{"formula": "GeSi2N4", "sg": "Pm", "case": "neutral point defect V_N (site 7 of 8), supercell size: 28 atoms, reference: pure elements", "xc": "MACE-MPA-0 (machine-learned potential)", "defect formation enthalpy ΔHf [eV]": 1.9}
{"formula": "Sr2ZrSnO6", "sg": "C2/m", "xc": "PBEsol", "effective mass of electrons [m_0]": 0.51}
{"formula": "θ-Al2Cu", "case": "point defect Li_Cu, substitution level 1/8", "xc": "PET-OMat-S (machine-learned potential)", "substitution energy [eV]": 0.4}
{"formula": "Ta2VN3", "sg": "P-6", "xc": "optB88-vdW", "computed electronic band gap [eV]": 0.0}
{"formula": "chalcopyrite CdGeP2", "xc": "PET-OMat-S (machine-learned potential)", "formation energy [eV/atom]": -0.1, "observed": "formation enthalpy -97.2 kJ/mol, or -0.252 eV/atom"}
{"formula": "BaI2", "sg": "Pnma", "xc": "HSE06@PBE", "computed electronic band gap [eV]": 3.9}
{"formula": "Hf5NbN6", "sg": "C2/m", "xc": "PBEsol", "unit cell dimension a [Å]": 10.01, "unit cell dimension b [Å]": 4.480, "c [Å]": 6.341, "mass per unit volume [g/cm^3]": 13.17, "mean nearest-neighbour (NN) spacing [Å]": 2.218, "β angle of the conventional unit cell [deg]": 108.5}
{"formula": "willemite-II Si3N4", "case": "point defect O_N, substitution level 1/16", "xc": "PBE", "remark": "doubtful", "net spin magnetisation per cell [μ_B]": 0.252, "largest single-site spin moment (m_max) [μ_B]": 0.059}
{"formula": "ordered Sn0.25Si0.25Ge0.5", "sg": "R3m", "case": "neutral point defect V_Sn, supercell size: 28 atoms, reference: pure elements", "xc": "r2SCAN", "remark": "doubtful: it includes the strain energy of another functional's geometry", "defect formation enthalpy ΔHf [eV]": 2.8}
{"formula": "HfMoO5", "sg": "Pmn21", "case": "(100) surface plane, slab thickness = 3.8 Å", "xc": "PBEsol", "computed Eg (direct) [eV]": 2.737}
{"formula": "B2 WMo", "sg": "Pm-3m", "case": "(110) surface, 17.9 Å film", "xc": "LDA", "density of electronic states g(E) within roughly 0.2 eV on either side of the Fermi level [states/eV per atom]": 0.657}
{"formula": "TiO2-II", "case": "(010) surface plane, slab thickness = 8.1 Å", "xc": "LDA", "mean nearest-neighbour (NN) spacing [Å]": 1.829, "slab thickness d between the centres of the outermost atoms [Å]": 6.968, "minimum atomic pair distance r_min [Å]": 1.791}
{"formula": "LiBiO3", "sg": "R-3c", "xc": "PBEsol", "formation energy [eV/atom]": -1.2}
{"formula": "ordered MoS1.5Se0.5", "sg": "P3m1", "case": "neutral point defect V_S (site 3 of 3), calculated in a cell of 24 atoms", "xc": "PBE+D3(BJ)", "computed occupied-unoccupied gap [eV]": 0.029}
{"formula": "FePTe3", "case": "2D sheet", "xc": "LDA", "remark": "doubtful", "vacuum work function [eV]": 4.9}
{"formula": "InGaAl2Sb4", "sg": "Cm", "case": "(010) surface, 6.6 Å film", "xc": "LAK", "electron affinity χ [eV]": 4.6}